We ran DFT (r2SCAN) on Tc$_{3}$V$_{2}$Ti (Cmmm, no. 65) and found that its density is 8.79 g/cm³, its energy above competing phases is 0 meV/atom, its cohesive energy is 5.96 eV/atom and its states at Fermi level is 0.64 per eV per atom.